Relaxed structures from a DFT study of Hf(NMe2)4 adsorbed on fluorinated wurtzite ZnO(0001), with 5.6 bridging F per nm²

They can include metastable forms and reference structures, such as a clean host or a free molecule. Learned potentials proposed many of the starting structures, and made any amorphous part.

A slab (C8F6H30HfN4O48Zn48), relaxed in r2SCAN+rVV10 with the first 54 atoms held:
145
Lattice="11.174 0 0 -5.587 9.677 0 0 0 35" pbc="T T F"
H 0.863 1.576 5
H 6.45 1.576 5
H 0.863 4.802 5
H 6.45 4.801 5
H 0.863 8.027 5
H 6.45 8.027 5
O 0.86 1.577 5.964
O 6.447 1.577 5.964
O 3.672 3.197 5.997
O 9.259 3.197 5.997
O 0.86 4.803 5.964
O 6.447 4.803 5.964
O -1.915 6.423 5.997
O 3.672 6.423 5.997
O 0.86 8.028 5.964
O 6.447 8.029 5.964
O -1.915 9.648 5.997
O 3.672 9.649 5.997
Zn 4.475 1.585 6.592
Zn 10.062 1.585 6.592
Zn 1.898 3.19 6.626
Zn 7.486 3.19 6.626
Zn -1.112 4.81 6.592
Zn 4.475 4.81 6.592
Zn -3.688 6.416 6.626
Zn 1.899 6.416 6.626
Zn -1.112 8.036 6.592
Zn 4.475 8.036 6.592
Zn -3.688 9.642 6.626
Zn 1.898 9.642 6.626
O 4.606 1.587 8.586
O 10.193 1.587 8.586
O 1.752 3.179 8.559
O 7.339 3.179 8.559
O -0.981 4.812 8.586
O 4.606 4.812 8.586
O 1.752 6.405 8.559
O 7.339 6.405 8.559
O -0.981 8.038 8.586
O 4.606 8.038 8.586
O -3.836 9.63 8.559
O 1.752 9.63 8.559
Zn 3.638 3.2 9.166
Zn 9.225 3.2 9.166
Zn -1.949 6.425 9.166
Zn 3.638 6.425 9.166
Zn -1.949 9.651 9.166
Zn 3.638 9.651 9.166
Zn 0.864 1.565 9.272
Zn 6.451 1.565 9.272
Zn 0.864 4.791 9.272
Zn 6.451 4.79 9.272
Zn 0.864 8.016 9.272
Zn 6.451 8.016 9.272
O 9.18 0.021 11.134
O 3.594 3.192 11.126
O -1.987 6.403 11.139
O 3.598 6.438 11.12
O -1.96 9.607 11.137
O 0.876 1.54 11.233
O 6.474 1.573 11.222
O 9.21 3.252 11.152
O 0.882 4.798 11.225
O 6.45 4.785 11.219
O 0.863 8.043 11.238
O 6.469 8.007 11.21
Zn 4.561 1.571 11.672
Zn 10.14 1.629 11.725
Zn 4.545 4.818 11.694
Zn 4.556 8.064 11.655
Zn -1 4.85 11.828
Zn -1.035 7.985 11.797
Zn 1.776 3.177 11.896
Zn 7.383 3.185 11.907
Zn 1.782 6.422 11.906
Zn 7.376 6.394 11.924
Zn -3.774 9.597 11.893
Zn 1.787 9.642 11.944
O 4.517 1.571 13.602
O 4.475 4.84 13.635
O 4.525 8.147 13.573
O 10.147 1.732 13.686
O -1.074 7.917 13.746
O -0.903 4.913 13.778
O 1.784 3.088 13.88
O 7.381 3.176 13.897
O 7.289 6.361 13.883
O 1.825 6.462 13.872
O -3.733 9.537 13.894
O 1.823 9.675 13.954
Zn 9.327 0.073 14.301
Zn 3.7 3.187 14.269
Zn -1.906 3.336 14.338
Zn 3.709 6.518 14.273
Zn -1.827 9.607 14.307
Zn 0.791 1.445 14.352
Zn 6.266 4.761 14.443
Zn 6.273 1.596 14.525
Zn 6.269 7.996 14.489
Zn 0.748 8.069 14.507
Zn 0.923 4.813 14.591
Zn -1.996 6.373 14.6
F 10.949 0.103 15.61
F 5.313 3.234 15.612
F 5.312 0.095 15.653
F 5.139 6.685 15.659
F 0.219 6.836 16.027
F -1.326 3.748 16.187
H 2.414 2.64 16.401
H 3.466 4.8 16.439
H 7.701 4.44 16.575
N 1.351 4.487 16.558
N -2.374 6.258 16.591
H -3.489 8.084 16.552
H 0.644 2.493 16.68
H 6.693 5.915 16.692
H 2.486 6.271 16.669
H -1.727 8.261 16.833
C 1.538 3.079 16.916
C 2.572 5.215 16.931
C 7.636 5.448 16.992
C -2.6 7.64 17.043
Hf -0.513 5.355 17.435
H 1.306 7.943 17.701
H 8.768 2.882 18.049
H 1.727 2.96 17.989
H 2.764 5.156 18.011
H 7.589 5.335 18.086
H -2.797 7.686 18.121
C 0.743 7.993 18.632
H 0.14 8.914 18.6
H 10.003 1.875 18.814
N -0.088 6.816 18.82
C 9.454 2.826 18.893
N -0.817 3.962 18.922
H 1.459 8.103 19.459
H 8.856 2.775 19.815
H 0.576 2.917 20.118
C 0.024 3.869 20.101
H 0.749 4.684 20.131
C -0.765 6.93 20.1
H -1.348 7.862 20.153
H -1.447 6.094 20.259
H -0.053 6.957 20.939
H -0.566 3.905 21.03
